First-principles data

[HSE] tetragonal InGa₃ (I-42d): calculated band gap = 0.00 eV
[r²SCAN] Sc2Pt8Si3Bi2 (Cmce): density ρ = 13.18 g/cm³, formation energy ΔE_cp relative to the most competing phases = 176 meV per atom, cohesive energy E_c = 5.54 eV/atom, density of states at the Fermi level = 0.28 per eV per atom
[r2SCAN+rVV10] monoclinic Cs₄In₃AlTe₈ (Cc), (0 0 1) surface: surface formation energy = 0.21 J m-2
[HSE] CaBiNiTaO6 (Pc): calculated smallest direct gap = 4.38 eV, density ρ = 8.03 g/cm³, formation energy ΔE_cp relative to the most competing phases = 40 meV per atom